With DFT-PBEsol, we obtain for the close-packed ledge of type A, with a fourfold microfacet, on (111)-oriented surfaces of Cu in #225 (no reconstruction, monolayer-high, from the (112) vicinal surface with 5.8 Å wide terraces) (remark: such dipoles came out smaller than the few measured ones) a step-induced dipole moment μ per edge repeat (μ > 0 lowers the work function) of 0.118 D.
With DFT-r2SCAN, we obtain for a twinned bicrystal of MnP-type NiSi with carbon in the interstices of its (011) twin boundary (with 1.51 solute atoms per square nanometre) a min. C-Si interatomic distance, d$_{min}$ of 1.83 Å, a min. C-Ni interatomic distance, d$_{min}$ of 1.93 Å, a Bader partial charge on the C solute of -2.14 e and a Δδ$_n$ (normal expansion, relative to clean GB) of 0.16 Å.
With DFT-HSE06, we obtain for the point defect Zn$_\text{Si}$ in c-Si (charge -1, spin 1/2, about Cs symmetry, nucleus: Si with 4 Si at 2.36 Å, 5.94 Å from the atom with the most spin, mean of 2 alike) (remark: the isotropic part lacks core polarization) a ²⁹Si isotropic hyperfine coupling constant of -12.9 MHz and an anisotropic ²⁹Si hyperfine constant b (A∥ = a + 2b) of -4.25 MHz.
With RPBE, we obtain for a cluster of 5 Mo atoms on the bare TiC(100) surface (most stable cluster geometry obtained, surface reaction not included) (remark: the same calculation in r2SCAN+rVV10 missed its lab check) an energy gain per atom on clustering of isolated adatoms (positive if clustering is favourable) of 1.07 eV, a reaction energy for cluster(N) → cluster(N−1) + isolated adatom, all adsorbed of 0.81 eV, an E$_{form}$ per atom (vs. bulk metal) of 1.42 eV and a binding energy per atom relative to free atoms (positive = bound) of 4.23 eV.
With a collision-limit estimate on ωB97M(2)//PBE0-D3(BJ), we obtain for the gas-phase reaction ZrF(NMe2)3 → ZrF(NMe2)2 + NMe2 (remark: not checked against measurements) an upper-bound log10 k(p→∞) at 200 °C, with k in s⁻¹ of -21.3, an upper-bound log10 k(p→∞) at 300 °C, with k in s⁻¹ of -14.1 and an upper-bound log10 k(p→∞) at 400 °C, with k in s⁻¹ of -9.1.
Calculations on a perovskite (SrHfO$_3$)_8 cell with Sc occupying 1 and Ta occupying 1 of the Hf positions (most favorable arrangement found, cell and ions relaxed, space group P$\bar{1}$, referred to pseudo-cubic axes a ≤ b ≤ c) with r2SCAN+rVV10 (remark: this method missed its lab check) yield a frequency of the soft mode polarized along a of 136 cm^-1, a soft TO mode frequency for E ∥ b of 139 cm^-1, a c-axis soft-mode frequency of 139 cm^-1, a relative contribution of the soft mode to the lattice dielectric constant along a of 0.20, a ratio of the soft-mode dielectric strength to the ionic permittivity along b of 0.13 and a soft-mode dielectric strength normalised to the sum over all polar phonons (E ∥ c) of 0.11.
Calculations on the point defect Fe$_\text{Si}$ in beta-Si$_3$N$_4$ (charge 0, spin 2, about Cs symmetry, nucleus: Fe with 4 N at 1.81 to 1.86 Å, part of the defect and with the most spin) with r2SCAN on HSE06 geometries (remark: the ground state is unsure) yield a ∫(ρ↑ − ρ↓) dV over the atom's Voronoi cell of 3.269 electrons.
With LAK on r2SCAN geometries, we obtain for a Zn atom (bonded to 4 O; 2.73 Å from the defect) at interstitial H (charge -1; as a hydroxyl; nearest metals Ga at 2.5 Å, Zn at 2.7 Å, In at 2.8 Å, In at 3.1 Å and In at 3.1 Å) in low-density a-InGaZnO$_4$ (ρ = 4.75 g/cm³) (remark: such values missed their lab check; a learned potential made the glass; metals trap two of the electrons, and in HSE06 such forms are almost never as stable as charge +1; includes a lasting rearrangement of the glass) a ⁶⁷Zn NMR quadrupolar coupling parameter C_Q of -25.1 MHz.